Computed values

GeAsSe (Pnna), Bi on Se's site, in the growth that favours it most, with chemical potentials relative to the elements of -0.35 eV for Bi and -0.5 eV for Se by r2SCAN+rVV10 with HSE06 band edges (remark: not converged with the cell's size; the defect may not keep this charge in a larger cell; an unsure finite-size correction; not checked against measurements) -> formation energy at the VBM for charge state +4 1.31 eV
I(ads) on Ir(111) with an existing PF$_3$ coverage of 2.9 nm⁻², surface cell area 1.03 nm² by rev-vdW-DF2 (remark: this method missed its lab check on clean surfaces) -> adsorption energy E$_{ads}$ (negative = bound) -3.07 eV, change in adsorption energy relative to the clean surface (positive = weaker binding) 0.05 eV